Calculated properties

Formula, Space group, Theory, Result
Hg4ZnS5, "I-4m2, #119", Stillinger-Weber (force field), incompressibility 72 GPa
TiSnTe4, "P3m1, #156", PBE+D3(BJ), formation energy from the elements -0.35 eV atom⁻¹